Computed values

ordered Sn0.5Ge0.5Sb2Se2Te2 [Cm, no. 8] / optB88-vdW / energy of mixing from GeSb2Se2Te2 and SnSb2Se2Te2 in the R3m structure 0.497 meV/atom